Crystal; Space group; Case; Theory; Remark; Result
Si-I; -; defect pair of the O interstitial and In at a substitutional site, net magnetization 0 μB (q = +1), 1 μB (q = 0); HISS; such values missed their lab check; "relaxation energy in charge state +1, from the equilibrium geometry of charge state 0 0.31 eV; S_HR in charge state +1, from the geometry of charge state 0 18; ħΩ (charge +1, +1/0 configuration coordinate) 17 meV; relaxation energy in charge state 0, from the equilibrium geometry of charge state +1 0.39 eV; S_HR in charge state 0, from the geometry of charge state +1 19; ħΩ (charge 0, +1/0 configuration coordinate) 21 meV"
alpha-Al₂O₃; -; Ni interstitial, net magnetization 1 μB (q = +3), 2 μB (q = +2); DFT (r2SCAN); "from an extrapolated curve; such values missed their lab check"; "relaxation energy in charge state +3, from the equilibrium geometry of charge state +2 1.16 eV; S_HR in charge state +3, from the geometry of charge state +2 16"
β-Ga2O3; C2/m; Br on O's site, on the O site with 3 Ga neighbours at a mean 1.91 Å, net spin 0 μB at charge +3 and 1 μB at charge +2; HISS; "one charge is never the lowest (negative U); from an extrapolated curve; such values missed their lab check"; relaxation energy in charge state +3, from the equilibrium geometry of charge state +2 3.14 eV
cubic CdTe; -; Ag dopant on a Cd site, net magnetization 1 μB (q = 0), 0 μB (q = -1); DFT (r2SCAN); "depends on the cell's size; such values missed their lab check"; "relaxation energy in charge state 0, from the equilibrium geometry of charge state -1 0.05 eV; S_HR in charge state 0, from the geometry of charge state -1 3.9; ħΩ (charge 0, 0/-1 configuration coordinate) 7 meV; relaxation energy in charge state -1, from the equilibrium geometry of charge state 0 0.06 eV; S_HR in charge state -1, from the geometry of charge state 0 4.3; ħΩ (charge -1, 0/-1 configuration coordinate) 8 meV"
c-In₂O₃; -; defect pair of a vacant In site and a Ti dopant on an In site, on In bonded to 6 O at 2.18 Å on average and In bonded to 6 O at 2.19 Å on average, magnetization 1 μB per cell at charge -1 and 0 μB per cell at charge -2, not the lowest-energy form at charge -1; HISS; "one charge is never the lowest (negative U); such values missed their lab check"; "relaxation energy in charge state -1, from the equilibrium geometry of charge state -2 1.24 eV; S_HR in charge state -1, from the geometry of charge state -2 38; ħΩ (charge -1, -1/-2 configuration coordinate) 29 meV; relaxation energy in charge state -2, from the equilibrium geometry of charge state -1 1.32 eV; S_HR in charge state -2, from the geometry of charge state -1 36; ħΩ (charge -2, -1/-2 configuration coordinate) 33 meV"
o-HfO₂; Pca2₁; La dopant on a Hf site, N↑ − N↓ equivalent to 2 μB at q = +1 and 1 μB at q = 0, higher-lying local minimum at q = 0; HISS; "the same atoms are lower as another defect; such values missed their lab check"; "relaxation energy in charge state +1, from the equilibrium geometry of charge state 0 1.27 eV; S_HR in charge state +1, from the geometry of charge state 0 35; ħΩ (charge +1, +1/0 configuration coordinate) 31 meV; relaxation energy in charge state 0, from the equilibrium geometry of charge state +1 1.69 eV; S_HR in charge state 0, from the geometry of charge state +1 46; ħΩ (charge 0, +1/0 configuration coordinate) 33 meV"
anatase (TiO₂); -; Zn dopant on a Ti site, net magnetization 2 μB (q = +2), 1 μB (q = +1); DFT (r2SCAN); "the same atoms are lower as another defect; one charge would lose its carrier to a band; from an extrapolated curve; such values missed their lab check"; "relaxation energy in charge state +2, from the equilibrium geometry of charge state +1 0.48 eV; S_HR in charge state +2, from the geometry of charge state +1 10"
rhombohedral LaAlO3; R-3c; N on O's site, net spin 1 μB at charge +2 and 2 μB at charge +1, in a metastable form at charge +1; hybrid DFT (HSE06); "one charge is never the lowest (negative U); a lower electronic state was found; such values missed their lab check"; "relaxation energy in charge state +2, from the equilibrium geometry of charge state +1 1.51 eV; S_HR in charge state +2, from the geometry of charge state +1 57; ħΩ (charge +2, +2/+1 configuration coordinate) 22 meV; ħΩ (charge +1, +2/+1 configuration coordinate) 22 meV; FWHM at 0 K of the luminescence from hole capture by a centre of charge +1 0.52 eV"
InGaZnO4; P2/m; Si on Ga's site next to a vacancy of In, with its cations ordered, on the In site with 6 O neighbours at a mean 2.19 Å, net spin 1 μB at charge -1 and 0 μB at charge -2; DD-r2SCAN; such values missed their lab check; "relaxation energy in charge state -1, from the equilibrium geometry of charge state -2 1.20 eV; S_HR in charge state -1, from the geometry of charge state -2 38; ħΩ (charge -1, -1/-2 configuration coordinate) 27 meV; relaxation energy in charge state -2, from the equilibrium geometry of charge state -1 1.32 eV; S_HR in charge state -2, from the geometry of charge state -1 37; ħΩ (charge -2, -1/-2 configuration coordinate) 32 meV"
diamond-cubic Ge; Fd3̄m; divacancy (V2), net magnetization 2 μB (q = -2), 1 μB (q = -3); HISS; "the spin is unsure; a lower electronic state was found; such values missed their lab check"; "relaxation energy in charge state -2, from the equilibrium geometry of charge state -3 0.05 eV; S_HR in charge state -2, from the geometry of charge state -3 5.5; ħΩ (charge -2, -2/-3 configuration coordinate) 9 meV; relaxation energy in charge state -3, from the equilibrium geometry of charge state -2 0.17 eV; S_HR in charge state -3, from the geometry of charge state -2 15; ħΩ (charge -3, -2/-3 configuration coordinate) 11 meV"
beta-Si₃N₄; -; defect pair of a Si-on-N antisite defect and an Al dopant on a Si site, at the N site with 3 Si neighbors (average distance 1.73 Å), spin moment 1 μB in the +1 charge state and 0 μB in the 0 charge state; DD-r2SCAN; "one charge is never the lowest (negative U); the pair isn't bound at some charges; such values missed their lab check"; "relaxation energy in charge state +1, from the equilibrium geometry of charge state 0 0.93 eV; S_HR in charge state +1, from the geometry of charge state 0 20; ħΩ (charge +1, +1/0 configuration coordinate) 39 meV; relaxation energy in charge state 0, from the equilibrium geometry of charge state +1 1.13 eV; S_HR in charge state 0, from the geometry of charge state +1 19; ħΩ (charge 0, +1/0 configuration coordinate) 53 meV"
zinc-blende ZnSe; F-43m; interstitial H, net spin 1 μB at charge 0 and 0 μB at charge -1; HISS; "one charge is never the lowest (negative U); such values missed their lab check"; "relaxation energy in charge state 0, from the equilibrium geometry of charge state -1 1.03 eV; relaxation energy in charge state -1, from the equilibrium geometry of charge state 0 1.12 eV"
cubic ZnTe; -; Sb dopant on a Zn site, net magnetization 0 μB (q = +1), 1 μB (q = 0); DD-r2SCAN; such values missed their lab check; "relaxation energy in charge state +1, from the equilibrium geometry of charge state 0 0.68 eV; relaxation energy in charge state 0, from the equilibrium geometry of charge state +1 0.78 eV"
3C-SiC; F4̄3m; Be dopant on a Si site, net magnetization 2 μB (q = 0), 1 μB (q = -1); DFT (r2SCAN); "the spin is unsure; from an extrapolated curve; such values missed their lab check"; "relaxation energy in charge state 0, from the equilibrium geometry of charge state -1 0.21 eV; S_HR in charge state 0, from the geometry of charge state -1 4.2"
wurtzite BeO; P6₃mc; vacant O site, N↑ − N↓ equivalent to 1 μB at q = -3 and 0 μB at q = -4, higher-lying local minimum at q = -3; DD-r2SCAN; "one charge is never the lowest (negative U); the same atoms are lower as another defect; an unsure charge correction; such values missed their lab check"; "relaxation energy in charge state -3, from the equilibrium geometry of charge state -4 1.96 eV; relaxation energy in charge state -4, from the equilibrium geometry of charge state -3 1.45 eV"
ordered Hf₀.₅Zr₀.₅O₂; Pc; defect pair of a vacant O site and a Si dopant on a Hf site, O site, 2 Hf + 1 Zr neighbours at a mean 2.11 Å, net moment 0 μB at charge 0 and 1 μB at charge -1, metastable form at charge -1; hybrid DFT (HSE06); "it has rearranged away from the named sites; from an extrapolated curve; such values missed their lab check"; "relaxation energy in charge state -1, from the equilibrium geometry of charge state 0 0.80 eV; S_HR in charge state -1, from the geometry of charge state 0 18"
hexagonal GeO₂; -; Si interstitial; r2SCAN with HSE06 band edges; "a lower state may be missing; an unsure finite-size correction; the guest may have taken a host atom's site"; "reorganisation energy λ for electron capture by a centre of charge +3 1.25 eV; average phonon energy ⟨ħω⟩ for electron trapping at a defect of charge +3 49 meV; Huang–Rhys factor (lower bound) for electron capture in the +3 charge state 25.5; classical barrier for nonradiative electron capture in the +3 charge state 1.43 eV"
hexagonal La₂O₃; -; Co dopant on a La site, net magnetization 2 μB (q = -2), 1 μB (q = -3); HISS; "it has rearranged away from the named sites; a lower electronic state was found; such values missed their lab check"; "relaxation energy in charge state -2, from the equilibrium geometry of charge state -3 1.17 eV; S_HR in charge state -2, from the geometry of charge state -3 41; ħΩ (charge -2, -2/-3 configuration coordinate) 24 meV; relaxation energy in charge state -3, from the equilibrium geometry of charge state -2 1.09 eV; S_HR in charge state -3, from the geometry of charge state -2 35; ħΩ (charge -3, -2/-3 configuration coordinate) 26 meV"
zinc blende AlAs; -; vacant As site, net magnetization 0 μB (q = +3), 1 μB (q = +2); DD-r2SCAN; "one charge is never the lowest (negative U); such values missed their lab check"; "relaxation energy in charge state +3, from the equilibrium geometry of charge state +2 0.59 eV; S_HR in charge state +3, from the geometry of charge state +2 29; ħΩ (charge +3, +3/+2 configuration coordinate) 20 meV; relaxation energy in charge state +2, from the equilibrium geometry of charge state +3 0.47 eV; S_HR in charge state +2, from the geometry of charge state +3 23; ħΩ (charge +2, +3/+2 configuration coordinate) 19 meV"
C-type Y₂O₃; -; interstitial O, net magnetization 1 μB (q = +1), 0 μB (q = 0); hybrid DFT (HSE06); "from an extrapolated curve; such values missed their lab check"; "relaxation energy in charge state +1, from the equilibrium geometry of charge state 0 1.30 eV; S_HR in charge state +1, from the geometry of charge state 0 42"
ZB GaAs; -; defect pair of a vacant Ga site and a C dopant on an As site, net magnetization 2 μB (q = -2), 1 μB (q = -3); DFT (r2SCAN); "the pair isn't bound at some charges; such values missed their lab check"; "relaxation energy in charge state -2, from the equilibrium geometry of charge state -3 0.09 eV; S_HR in charge state -2, from the geometry of charge state -3 6.4; ħΩ (charge -2, -2/-3 configuration coordinate) 12 meV; relaxation energy in charge state -3, from the equilibrium geometry of charge state -2 0.12 eV; S_HR in charge state -3, from the geometry of charge state -2 8.0; ħΩ (charge -3, -2/-3 configuration coordinate) 13 meV"
alpha-quartz SiO2; P3221; P on Si's site next to interstitial O, net spin 1 μB at charge 0 and 0 μB at charge -1, in a metastable form at charge -1; DD-r2SCAN; such values missed their lab check; "relaxation energy in charge state 0, from the equilibrium geometry of charge state -1 1.71 eV; S_HR in charge state 0, from the geometry of charge state -1 35; ħΩ (charge 0, 0/-1 configuration coordinate) 43 meV; relaxation energy in charge state -1, from the equilibrium geometry of charge state 0 1.78 eV; S_HR in charge state -1, from the geometry of charge state 0 36; ħΩ (charge -1, 0/-1 configuration coordinate) 44 meV"
wurtzite ZnO; P63mc; P on O's site, net spin 0 μB at charge +5 and 1 μB at charge +4, in a metastable form at charge +5; hybrid DFT (HSE06); "it has rearranged away from the named sites; the same atoms are lower as another defect; one charge is never the lowest (negative U); an unsure charge correction; such values missed their lab check"; "relaxation energy in charge state +5, from the equilibrium geometry of charge state +4 1.24 eV; S_HR in charge state +5, from the geometry of charge state +4 71; ħΩ (charge +5, +5/+4 configuration coordinate) 15 meV; ħΩ (charge +4, +5/+4 configuration coordinate) 17 meV"
BiSbTe₃; P2/m; Pt dopant on a Bi site, alloy with ordered site occupancies; r2SCAN+rVV10 with HSE06 band edges; "an unsure finite-size correction; a charge may not be stable; unreliable, as a larger cell changes the relaxation energy greatly; this method missed its lab check on levels"; "E_rel (h⁺ capture at q = 0) 0.17 eV; average phonon energy for hole capture in charge state 0 10 meV"